First-principles data

(11-20)-oriented Ta$_{3}$MoGa$_{2}$C$_{2}$ surface in P3m1, 4.6 Å thin film
functional: hybrid DFT (HSE06)
density of states within about 0.2 eV of the Fermi energy: 0.310 states/eV per atom

(11-20)-oriented HfZrTi$_{2}$N$_{4}$ surface in R-3m, 6.2 Å thin film
functional: DFT (PBEsol)
density of states within about 0.2 eV of the Fermi energy: 0.511 states/eV per atom

La$_{2}$PtPd$_{2}$ in Immm
functional: rev-vdW-DF2
density of states within about 0.2 eV of the Fermi energy: 0.561 states/eV per atom

(10-11)-oriented Co$_{4}$Pd surface in R-3m, 4.4 Å thin film
functional: DFT (PBEsol)
density of states within about 0.2 eV of the Fermi energy: 1.079 states/eV per atom
spin polarization P close to the Fermi level: -71.20 %
maximum atom-resolved spin moment: 1.954 μ_B

(100)-oriented CoPtCu$_{2}$ surface in I4/mmm, 3.6 Å thin film
functional: DFT (PBEsol)
density of states within about 0.2 eV of the Fermi energy: 1.435 states/eV per atom
spin polarization P close to the Fermi level: -78.42 %
maximum atom-resolved spin moment: 1.947 μ_B

(101)-oriented Sc$_{4}$ZrNi$_{5}$ surface in P4/mmm, 12.2 Å thin film
functional: HSE12s
density of states within about 0.2 eV of the Fermi energy: 0.571 states/eV per atom

(101)-oriented La$_{5}$Ag$_{4}$Al surface in P4/mmm, 11.0 Å thin film
functional: DFT (r2SCAN)
density of states within about 0.2 eV of the Fermi energy: 0.915 states/eV per atom

ZrAuGa, thin (11-20)-oriented layer, roughly 9 angstroms thick
functional: SOGGA
density of states within about 0.2 eV of the Fermi energy: 0.917 states/eV per atom

Sc$_{4}$TiIn$_{5}$ in P4/mmm
functional: HISS
density of states within about 0.2 eV of the Fermi energy: 0.375 states/eV per atom
spin polarization P close to the Fermi level: 36.89 %
maximum atom-resolved spin moment: 1.346 μ_B

(100)-oriented TaNbNi surface in Fddd, 6.3 Å thin film
functional: r²SCAN+SOC
density of states within about 0.2 eV of the Fermi energy: 1.131 states/eV per atom

Co4PtNi8 in C2/m, (100) surface, 7.8 Å film
functional: DFT (PBEsol)
density of states within about 0.2 eV of the Fermi energy: 1.345 states/eV per atom
spin polarization P close to the Fermi level: -70.06 %
maximum atom-resolved spin moment: 1.971 μ_B

LaAu in Pnma, (001) surface, 11.8 Å film
functional: SCAN+rVV10
density of states within about 0.2 eV of the Fermi energy: 1.025 states/eV per atom

Cu6Zn in R-3, (10-11) surface, 8.5 Å film
functional: DFT (r2SCAN)
density of states within about 0.2 eV of the Fermi energy: 0.330 states/eV per atom

(101)-oriented Ru$_{2}$PtAl$_{3}$ surface in P4/mmm, 5.7 Å thin film
functional: DFT (r2SCAN)
remark: doubtful
density of states within about 0.2 eV of the Fermi energy: 0.613 states/eV per atom

(11-20)-oriented CoPt$_{2}$Ni surface in R-3m, 6.7 Å thin film
functional: DFT (PBEsol)
density of states within about 0.2 eV of the Fermi energy: 1.319 states/eV per atom
spin polarization P close to the Fermi level: -54.23 %
maximum atom-resolved spin moment: 2.057 μ_B

(10-11)-oriented Co$_{2}$ZnSn$_{4}$ surface in R-3m, 10.8 Å thin film
functional: HISS
density of states within about 0.2 eV of the Fermi energy: 0.362 states/eV per atom

(11-20)-oriented Zr$_{2}$GaC surface in R3m, 6.6 Å thin film
functional: r²SCAN+SOC
density of states within about 0.2 eV of the Fermi energy: 0.774 states/eV per atom

(001)-oriented ScFe$_{4}$Si$_{2}$ surface in P4$_{2}$/mnm, 9.3 Å thin film
functional: DFT (r2SCAN)
density of states within about 0.2 eV of the Fermi energy: 0.799 states/eV per atom
spin polarization P close to the Fermi level: -20.79 %
maximum atom-resolved spin moment: 2.635 μ_B

Pd$_{2}$Ni, thin (001)-oriented layer, parent-cubic {110} orientation, with a thickness of about 12 Å
functional: hybrid DFT (HSE06)
density of states within about 0.2 eV of the Fermi energy: 0.332 states/eV per atom
spin polarization P close to the Fermi level: -39.45 %
maximum atom-resolved spin moment: 1.502 μ_B

(100)-oriented CaPdAuGa$_{2}$ surface in P4/nmm, 8.4 Å thin film
functional: DFT (r2SCAN)
remark: doubtful
density of states within about 0.2 eV of the Fermi energy: 0.611 states/eV per atom

TiMo2Al2, (100) film, about 10 Å thick (on the ordered crystal's own axes)
functional: DFT (PBEsol)
density of states within about 0.2 eV of the Fermi energy: 0.728 states/eV per atom

LuCuIn in P-62m, (10-10) surface, 18.9 Å film
functional: r²SCAN+D3(BJ)-ATM
density of states within about 0.2 eV of the Fermi energy: 0.509 states/eV per atom

(101)-oriented Ag$_{9}$Cu surface in P4/m, 13.5 Å thin film
functional: DFT (r2SCAN)
remark: doubtful: the k-mesh, or the interpolation on it, may be too coarse
density of states within about 0.2 eV of the Fermi energy: 0.284 states/eV per atom

ZrTa3Ga2 in Fmm2
functional: BEEF-vdW
density of states within about 0.2 eV of the Fermi energy: 0.507 states/eV per atom

(010)-oriented WInO$_{4}$ surface in Cmmm, 10.5 Å thin film
functional: DFT (PBEsol)
density of states within about 0.2 eV of the Fermi energy: 0.567 states/eV per atom

MgHfZn, (100) film, about 8 Å thick, with Cd for the outermost Mg
functional: DFT (r2SCAN)
density of states within about 0.2 eV of the Fermi energy: 0.604 states/eV per atom

MnFeS$_{3}$ in P2$_{1}$/m
functional: DFT (r2SCAN)
density of states within about 0.2 eV of the Fermi energy: 0.268 states/eV per atom
spin polarization P close to the Fermi level: 29.08 %
maximum atom-resolved spin moment: 3.451 μ_B

Nb$_{7}$Mo in I4/mmm
functional: optB88-vdW
density of states within about 0.2 eV of the Fermi energy: 1.319 states/eV per atom

Mg3La3Ir2Au in P-62m, (10-10) surface, 19.6 Å film
functional: vdW-DF-cx
density of states within about 0.2 eV of the Fermi energy: 0.627 states/eV per atom

BaIr2As2 in I4/mmm, (100) surface, 8.1 Å film
functional: DFT-LDA
density of states within about 0.2 eV of the Fermi energy: 0.341 states/eV per atom

Cu2Al3 in P-3m1, (11-20) surface, 4.1 Å film
functional: r²SCAN+D4
density of states within about 0.2 eV of the Fermi energy: 0.304 states/eV per atom

(001)-oriented LaRhAl$_{2}$ surface in Cmcm, 10.9 Å thin film
functional: hybrid DFT (HSE06)
density of states within about 0.2 eV of the Fermi energy: 0.458 states/eV per atom